crystal; symmetry; case; theory; remark; result
Pb3CdSnTe5; Cm; (010) surface, 6.7 Å film; HISS; -; theoretical band gap 0.81 eV
Sc5CoGa4; P4/mmm; (110) surface, 6.8 Å film; DFT-HSE06; doubtful; net magnetic moment 0.07 μB per atom
In5AsSb4; Imm2; -; DFT-r2SCAN; -; volume 33.8 Å³ per atom
Ge1 Se2; #122; Li_Ge defect, 1 in 10; DFT-r2SCAN; -; substitution energy 1.69 eV
η-AuSn4; #68; (001) surface, 13.0 Å film; optB88-vdW; doubtful: it includes the strain energy of another functional's geometry; surface energy 0.54 J/m²
Cd5 S1 Se3 Te1; #8; -; PET-MAD-S 1.6 (machine-learned potential); doubtful: the cell and its end members may not have kept one structure; energy of mixing from Cd5STe4 and Cd5SSe4 in the C2/m structure 8.314 meV/atom
Co2 Ni1 Pt1; #139; -; PBEsol+DMFT; -; "largest lasting moment of a d shell in the paramagnet 1.248 μB; largest instantaneous moment of a d shell 1.780 μB; mass enhancement of the quasiparticles 2.858"
Ba2 Cu1 Sr2; #123; Sr_Ba^{×} defect (14-fold site), 30-atom cell; DFT-r2SCAN; -; density of states within about 0.4 eV of the Fermi level 1.054 states/eV per atom
Ir1 Pd1 Rh1; #164; -; DFT-HSE06; doubtful: it includes the strain energy of another functional's geometry; formation energy 0.01 eV per atom
Ag3 As1 O4; #161; -; DFT-r2SCAN; -; "elastic constant C44 16.93 GPa; Poisson's ratio (Hill average) 0.426; longitudinal speed of sound in a polycrystal 3.776 km/s; transverse speed of sound in a polycrystal 1.351 km/s; elastic Debye temperature 187.4 K"
La2 O7 Ti2; #12; (110) surface, 5.8 Å film; vdW-DF-cx; -; ionization potential 5.79 eV
S2 Se4 Sn2 Ta1; #156; Se_S^{×} defect (next to 3 Sn), 36-atom cell; HISS; -; density of states within about 0.4 eV of the Fermi level 0.190 states/eV per atom
Ca2 Mg1 N1 Zn1; #123; -; HSE12s; -; volume 20.7 Å³ per atom
O2 Pb1 Pd1; #74; Ni_Pd defect, 1 in 8; DFT-r2SCAN; -; density of states within about 0.4 eV of the Fermi level 0.074 states/eV per atom
Sc6Al2O; Fm-3m; (111) surface, 10.1 Å film; DFT-r2SCAN; -; "mean distance to the nearest neighbour 2.391 Å; distance between the film's outermost nuclei 7.740 Å; shortest distance between two atoms 2.180 Å"
KNa2P; Pmmn; (010) surface, 6.4 Å film; DFT-r2SCAN; -; electron affinity 1.97 eV